DFT results

1. neutral aqueous hydrolysis of Zr(OH)₃–OZr(OH)₃ (a cluster mimicking ZrO₂) at the Zr–O bond, pure-water hydrolysis, 3 explicit water molecules added: ωB97M-V/SMD//B3LYP-D4 (remark: this method missed its lab check; the metal has fewer neighbors than in many solids, so may react far more easily than its film; the metal may hold too few waters; ωB97M-V's barriers on metals are below measured ones; forms with a further bridge, which can be much lower, were left out) gas-phase electronic part of the Gibbs energy barrier at 25 °C 16.6 kJ/mol, continuum solvation part of the Gibbs energy barrier at 25 °C 32.5 kJ/mol, zero-point part of the Gibbs energy barrier at 25 °C 2.0 kJ/mol, thermal enthalpy part of the Gibbs energy barrier at 25 °C -4.4 kJ/mol, entropic (-TΔS) part of the Gibbs energy barrier at 25 °C 7.8 kJ/mol
2. the reaction N2H4* + F* → NH2NH* + HF* on Mo(321): rev-vdW-DF2 (remark: this method missed its lab check) activation barrier from the separately adsorbed reactants 1.33 eV
3. amorphous Al3Lu, melt-quenched: DFT-PBEsol (remark: a learned potential made the glass) shortest distance from Lu to the nearest Lu 3.09 Å, shortest distance from Lu to the nearest Al 2.77 Å, shortest distance from Al to the nearest Al 2.50 Å
4. B substituting for one Ru atom 3.9 Å beneath the stepped Ru(101̄5) surface: rev-vdW-DF2 height of B above the clean surface's top atoms -4.04 Å, displacement of B from the lattice site 0.64 Å, distance from B to the nearest Ru 2.21 Å, Bader charge of B -0.08 e, largest displacement of a host atom 0.21 Å
5. Pt₂Sn₃ (space group P6₃/mmc, #194), r2SCAN-relaxed structure: DFT-r2SCAN product ρλ of resistivity and mean free path (constant mean free path, along a) 12.1 ×10⁻¹⁶ Ω m², product ρλ of resistivity and mean free path (constant mean free path, along c) 28.6 ×10⁻¹⁶ Ω m², product ρλ of resistivity and mean free path (constant mean free path, from the conductivity's mean over directions) 14.9 ×10⁻¹⁶ Ω m²
6. F-terminated amorphous Al₂O₃ (7.2 F nm⁻²), Al atom (bonded to 3 Cl, and to F of the surface) of intact adsorbed AlCl3, surface coverage 0.90 nm⁻²: r2SCAN on r2SCAN+rVV10 geometries (remark: one small patch, and a learned potential made the glass; the surface is metastable, as it has a lower form; a bond of the surface opens) Bader charge of Al (ground state) 2.42 e, Bader charge of Al (with the core hole, counting its charge) 2.66 e, adsorbate's gain of Bader electrons with the core hole (which overstates the charge transfer) 0.12
7. bixbyite indium sesquioxide, Sn_{In}, site 8a, first shell 6 × O at 2.18 Å on average, μi = μi(elemental): rev-vdW-DF2 with HSE06 band edges (remark: not checked against measurements) formation energy with Fermi level in mid gap -1.52 eV, most stable charge with Fermi level in mid gap 1 e
8. amorphous In-Ga-Zn-O (In:Ga:Zn = 3:1:2), In atom (bonded to 6 O at 2.10 to 2.36 Å), pristine, quenched model 6: DFT-r2SCAN (remark: such values missed their lab check, which had only other elements; a learned potential made the glass) quadrupole coupling C_Q of ¹¹⁵In -105 MHz, field-gradient asymmetry η 0.45
9. single S adsorbate per surface cell on the (110) surface of CsCl-type NiAl, surface cell area 93 Å²: PBEsol + Boltzmann transport (remark: the same calculation in r2SCAN missed its lab check on pure metals) diffuseness 1 - p of electron scattering (share of drift momentum lost, 0 if specular) 0.530, added resistivity times thickness per surface of a thick film (averaged over current directions) 7.30 μΩ cm nm, added resistivity times thickness per surface of a thick film (current along [001]) 6.31 μΩ cm nm, added resistivity times thickness per surface of a thick film (current along [1-10]) 8.28 μΩ cm nm, diffuse-scattering cross-section per defect 31.4 Å², rise in resistivity times thickness over the clean surface's, scaled to one defect per nm² 4.32 μΩ cm nm
10. isolated system of one neutral potassium atom and one neutral niobium atom, lowest-lying electronic state obtained: scalar-relativistic r2SCAN highest occupied orbital energy (1.2 Å apart) -4.31 eV, highest occupied orbital energy (1.3 Å apart) -4.18 eV, highest occupied orbital energy (1.4 Å apart) -3.92 eV, highest occupied orbital energy (1.5 Å apart) -3.62 eV, highest occupied orbital energy (1.6 Å apart) -3.39 eV, highest occupied orbital energy (1.8 Å apart) -3.06 eV
11. complexation equilibrium [Ni(H₂O)₆]²⁺ + C₄H₄O₄²⁻ ⇌ [Ni(C₄H₄O₄)(H₂O)₅] + H₂O in water, ligand, in any protonation state: succinate: LC-ωPBE-D3(BJ)/SMD//B3LYP-D4 with no outer waters (remark: the same calculation in ωB97M-V/SMD missed its lab check; the method's mean absolute error on like measurements is 8.8 log units) log10 of the binding constant at 25 °C 13.2
12. AlMe2Cl adsorbed on Ge(100)-(2×1), with one SH and one H on each dimer, and every SH on the same side of the row, molecularly adsorbed at 0.78 per nm²: ωB97M-V//r2SCAN+rVV10 (remark: not checked against measurements) adsorption energy (against half a free [AlMe2Cl]2 molecule) -0.29 eV
13. GeO₂ glass, reaction Ge-O + H2 → Ge-H + H-O of one molecule with one Ge-O bond, reactant state with the molecule at the site, one scissile bond of 1.77 Å picked for a low-energy TS, attacked Ge centre bearing 4 O, departing O bearing 2 Ge at 116° to the scissile bond: r2SCAN+rVV10 (remark: a learned potential made the glass) Bader charge of the attacked Ge 2.47 e, Bader charge of the leaving O -1.22 e, Bader charge of the molecule's attacking H 0.02 e, Bader charge of the transferred H -0.01 e
14. Si₂N₂O glass, reaction Si-N + NH3 → Si-NH2 + H-N of one molecule with one Si-N bond, one bond of length 1.87 Å, chosen for low product energy, between the attacked Si (bound to 1 O and 3 N) and the departing N (bound to 3 Si, at 89° and 153° to the bond): r2SCAN+rVV10 (remark: a learned potential made the glass; the highest of 2 saddles) zero-point correction to the transition-state energy (relative to the free gas and the empty glass) 0.05 eV
15. free-standing (101) slab of tetragonal (P42/nmc) Hf₀.₅Zr₀.₅O₂ with 5 cation layers, Miller indices referred to a 3.6 × 3.6 × 5.2 Å cell, alternating Hf and Zr planes, 3 HCl adsorbed per 45 Å² cell on each surface: r2SCAN+rVV10 (remark: not checked against measurements; it may have no barrier to the lower form; sensitive to the arrangement of H; only metastable) mean bond length of Cl bound to 1 cation (at the face with the higher vacuum level) 2.52 Å, mean Bader charge of Cl bound to 1 cation (at the face with the higher vacuum level) -0.67 e, mean bond length of Cl bound to 2 cations (at the face with the higher vacuum level) 2.61 Å, mean Bader charge of Cl bound to 2 cations (at the face with the higher vacuum level) -0.67 e, mean bond length of O bound to 2 cations (at the face with the higher vacuum level) 2.04 Å, mean Bader charge of O bound to 2 cations (at the face with the higher vacuum level) -1.32 e
16. (101) surface of α-cristobalite SiO₂ with 4.9 Q³ silanols/nm², band of the antisymmetric deformation of CH3 bonded to C (mixed with the antisymmetric deformation of CH3 bonded to O; 2 modes per cell) at the reacting site after the step O-H* + Si(nPr)(OMe)3 → O-Si(nPr)(OMe)2* + MeOH, 1.6 nm² per periodic cell: DFT-PBEsol (remark: not checked against measurements; the product may have lower forms) infrared intensity (per cell, field normal to the surface) 11 km/mol
17. gaseous CFI3⁺, doublet, rearranged, cation of: fluorotriiodomethane: ωB97X-D3(BJ) C-F distance 1.322 Å, shortest C-I distance 2.086 Å
18. β-trisilicon tetranitride (space group P6₃/m, #176), C_{N}, 1 × 10²⁰ cm⁻³ uncharged defects at 2c N sites (on the C3 axis), each with 1 unpaired electron: PBEsol (partly with r2SCAN force constants) + T-matrix and Boltzmann transport (remark: the same calculation in r2SCAN missed its lab check; leaves out scattering by the defect's spin or reorientation; this method makes the pure crystal's conductivity far too high) mean phonon-defect scattering rate from the mass change alone (2 THz) 0.00077 ns⁻¹, mean phonon-defect scattering rate from the mass change alone (3 THz) 0.0047 ns⁻¹, mean phonon-defect scattering rate from the mass change alone (4 THz) 0.0097 ns⁻¹, mean phonon-defect scattering rate from the mass change alone (6 THz) 0.071 ns⁻¹, mean phonon-defect scattering rate from the mass change alone (8 THz) 0.39 ns⁻¹, mean phonon-defect scattering rate from the mass change alone (12 THz) 3.9 ns⁻¹
19. polar orthorhombic zirconium oxide, Coᵢ: DD-RSH-CAM (remark: a lower state may be missing; this method missed its lab check on levels) emission width at 300 K (hole capture at charge +1) 0.69 eV
20. the gas-phase reaction Hf(OMe)4(py) → Hf(OMe)4 + pyridine, py: pyridine: a collision-limit estimate on PBE0-D3(BJ) (remark: not checked against measurements; at the collision or kT/h limit) log10 of an upper bound on the high-pressure rate constant in s⁻¹ (400 °C) 13.1
21. bilayer of a-Al₂O₃ on top of a-InGaZnO₄, Al atom (bonded to 3 O at 1.72 to 1.77 Å and 1 N at 1.87 Å; bonded to the added N; 0.5 Å into the amorphous Al2O3 from the interface) at an O vacancy with added N (charge +1; 0.1 Å into the amorphous InGaZnO4 from the interface) in a stack: PBEsol ΔSCF on HSE06 geometries (remark: atoms' shifts narrowly missed their lab check; one small model of the interface; includes a wider rearrangement of the stack; the frozen core made Al's shifts 12% off in test molecules) core-level Al 2p binding-energy shift (relative to the mean line inside the amorphous Al2O3 without the defect) 0.34 eV, initial-state part of the Al 2p shift (relative to the mean line inside the amorphous Al2O3 without the defect) 0.54 eV, final-state (screening) part of the Al 2p shift (relative to the mean line inside the amorphous Al2O3 without the defect) -0.20 eV
22. zinc-blende boron nitride, H_{N}: DFT-HSE06 highest stable charge 2 e, lowest stable charge -2 e
23. amorphous In-Ga-Zn-O (In:Ga:Zn = 2:1:1), In atom (bonded to 5 O at 2.05 to 2.26 Å), pristine, quenched model 6: r2SCAN with semicore states (remark: such values missed their lab check, which had only other elements; a learned potential made the glass) quadrupole coupling C_Q of ¹¹⁵In -153 MHz
24. Cu (copper) (space group Fm3̄m, #225), freestanding 0.72 nm thick membrane with (100) surface orientation, made, 4 layers of atoms, upper face decorated with ordered nitrogen adatoms (7.8 nm⁻²), J ∥ [011], T = 300 K: RPBE on rescaled r2SCAN geometries (remark: not checked against measurements) ballistic conductance per width (Fermi level shifted by -0.2 eV) 5.25 G₀/nm, ballistic conductance per width (Fermi level shifted by -0.1 eV) 4.98 G₀/nm, ballistic conductance per width (Fermi level shifted by +0.1 eV) 5.17 G₀/nm, ballistic conductance per width (Fermi level shifted by +0.2 eV) 5.33 G₀/nm